Simulation summary

At the vdW-DF-cx level, BCT-ZnO (+3% (001) biaxial strain, out-of-plane dimension fixed) shows a directional harmonic mean hole mass ⟨1/mh*⟩⁻¹ of 0.422 mₑ, a strain energy of 17.49 meV atom⁻¹ and an average of the two in-plane principal stresses (tension taken as positive) of 7.070 GPa. Experiment gives unstrained ZnO (P63mc) a hole mass of 0.59 m_e (overall value).

At the SCAN level, orthorhombic ordered Ta₀.₂₅Nb₀.₇₅N [Pmm2, No. 25] (+3% uniaxial deformation along [010]) (remark: doubtful) shows a directional harmonic mean hole mass ⟨1/mh*⟩⁻¹ of 0.203 mₑ.

At the GGA-PBEsol level, β-LaSc3B4O12 [R32] (-1% uniaxial strain along [1-100]) shows a directional harmonic mean hole mass ⟨1/mh*⟩⁻¹ of 1.621 mₑ, a strain energy of 0.398 meV atom⁻¹ and a uniaxial stress σ (positive in tension) of -1.137 GPa.

At the r²SCAN level, monoclinic CaMnTe₂ [C2/m, No. 12] shows a directional harmonic mean hole mass ⟨1/mh*⟩⁻¹ of 0.427 mₑ and a largest local magnetic moment (spin contribution) of 4.413 μB.

According to PBE+D3(BJ)-ATM, rutile GeO2 [P42/mnm] has a directional harmonic mean hole mass ⟨1/mh*⟩⁻¹ of 1.355 mₑ.

According to r2SCAN+rVV10, WMoS4 [Pmma] (at 4 GPa) has a directional harmonic mean hole mass ⟨1/mh*⟩⁻¹ of 0.598 mₑ.

At the GGA-PBEsol level, an atomically thin sheet of SbNbC₂ (uniaxial strain of -1.2% in the sheet plane, transverse to the shortest primitive vector) shows a directional harmonic mean hole mass ⟨1/mh*⟩⁻¹ of 0.635 mₑ, a strain energy of 1.510 meV atom⁻¹ and a uniaxial stress (tension positive) of -1.572 N/m.

According to GGA-PBEsol, monoclinic GaInO₃ [C2/m, No. 12] (remark: doubtful) has a directional harmonic mean hole mass ⟨1/mh*⟩⁻¹ of 0.629 mₑ.

According to PBE+D3(BJ), RbNaO8Cl2 [R3m] (remark: doubtful) has a directional harmonic mean hole mass ⟨1/mh*⟩⁻¹ of 3.032 mₑ.

At the rev-vdW-DF2 level, monoclinic ordered Sn₀.₂₅Ge₀.₇₅Se [Pm, No. 6] (-3.6% uniaxial deformation along [010]) shows a directional harmonic mean hole mass ⟨1/mh*⟩⁻¹ of 0.332 mₑ, a strain energy of 5.322 meV atom⁻¹ and a uniaxial stress σ (positive in tension) of -1.926 GPa.

According to r²SCAN, Ba2TiZrO6 [P4/mmm] (-2% uniaxial strain along [100]) (remark: doubtful) has a directional harmonic mean hole mass ⟨1/mh*⟩⁻¹ of 1.360 mₑ.

At the PBE+D3(BJ) level, hexagonal ordered Mo₀.₅W₀.₅SSe [P6̄m2, No. 187] shows a directional harmonic mean hole mass ⟨1/mh*⟩⁻¹ of 0.755 mₑ.